DFT results

Within r²SCAN on HSE06 geometries, the silicon–vacancy complex (SiAl–VN) in 2H-AlN (charge +1, spin 1/2, about Cs symmetry, nucleus: Al with 3 N at 1.87 to 1.89 Å, 3.2 Å from the atom with the most spin) (remark: the isotropic part lacks core polarization) is found to have a ²⁷Al Fermi contact coupling A_iso of 67.7 MHz and an axial part b of the aluminum-27 hyperfine interaction (A∥ = A_iso + 2b) of 7.80 MHz.
The gallium–zinc complex (GaAl–ZnAl) in alpha-Al₂O₃ [R-3c, No. 167] (charge 0, spin 1/2, about C1 symmetry, nucleus: Al with 6 O at 1.83 to 1.98 Å, 1.88 Å from the atom with the most spin) was studied in r²SCAN on HSE06 geometries (remark: HSE06, which gave the structure, may spread the hole too far; the isotropic part lacks core polarization), where its ²⁷Al Fermi contact coupling A_iso equals -17.1 MHz and its axial part b of the aluminum-27 hyperfine interaction (A∥ = A_iso + 2b) equals 0.88 MHz.